| Compound | Symmetry | System | Functional | Remark | Result |
|---|---|---|---|---|---|
| TaMo(100) surface | Cmmm, No. 65 | film thickness 11.2 Å | DFT (PBE) | doubtful: it includes the strain energy of another functional's geometry | surface energy 3.27 J/m2 |
| WMoSSe₃ | Cm, No. 8 | neutral Se self-interstitial (Seᵢ), 24-site supercell | GFN1-xTB (tight binding) | - | calculated widest gap near the Fermi level 0.581 eV; calculated gap between filled and empty levels 0.581 eV |